According to scalar-relativistic PBE0, the B + Zn system (two neutral atoms in free space) (lowest state found, E(AB) − E(A) − E(B)) (remark: not checked against measurements) has an interaction energy (1.4 Å apart) of 4.314 eV, an interaction energy (1.5 Å apart) of 2.604 eV, an interaction energy (1.6 Å apart) of 1.522 eV, an interaction energy (1.8 Å apart) of 0.097 eV and an interaction energy (2 Å apart) of -0.429 eV.